Simulation summary

Q: What does r²SCAN give for diffusion of the Cu self-interstitial along the Σ5 (310)[001] symmetric tilt grain boundary in θ-CuAl2 (remark: not checked against measurements)?
A: The ΔE_seg (reference: same defect in bulk CuAl2, negative = segregation favored) is -1.09 eV.